DFT results

With r2SCAN-D4//ωB97X-D3(BJ), we obtain for the gas-phase ion-pair formation e⁻ + TaHF3 → TaHF2⁺ + F⁻ + e⁻ (remark: not checked against measurements) a 0 K thermochemical limit for the reaction of 10.92 eV.